Calculated properties

We ran r2SCAN+rVV10 on rubidium dysprosium yttrium selenide (Rb3DyY2Se6) (#12) and found that its effective mass of electrons along the crystallographic a axis is 0.47 m₀, its electron effective mass along [010] is 0.47 m₀ and its m_e* (⊥ ab) is 0.69 m₀.
When intermetallic Sr6MgAl (#139) is calculated with DFT (r2SCAN), the density of states at the Fermi level is 0.74 per eV per atom.